vdW-DF3-opt2 run on YSc2N in R-3m, neutral Y vacancy, 36-atom cell finished: near-Fermi-level density of states (DOS, window half-width ≈ 0.4 eV) = 0.988 states/eV per atom
r2SCAN meta-GGA run on ScRh₂CoB in #123, Ni substituting for Rh, sublattice concentration 1/12 finished: near-Fermi-level density of states (DOS, window half-width ≈ 0.4 eV) = 0.307 states/eV per atom, spin polarization P close to the Fermi level = -58.14 %, cell spin magnetic moment = 5.135 μ_B, largest atomic spin magnetic moment = 1.164 μ_B
r2SCAN+D3(BJ) run on ScRuGa₅ in #123, neutral Ga antisite on the Sc site, cell size N_atoms = 28 finished: near-Fermi-level density of states (DOS, window half-width ≈ 0.4 eV) = 0.397 states/eV per atom
rev-vdW-DF2 run on Rh₂Te in #157, neutral Te-site vacancy (site 2 of 2), cell size N_atoms = 27 finished: near-Fermi-level density of states (DOS, window half-width ≈ 0.4 eV) = 0.927 states/eV per atom